Computed values

1. EuLuCuS3 (space group Cmcm): r2SCAN+U, with Eu²⁺ and U = 5 eV r2SCAN+U energy of the lowest unoccupied 4f state 9.5 eV, highest filled 4f level in r2SCAN+U -0.7 eV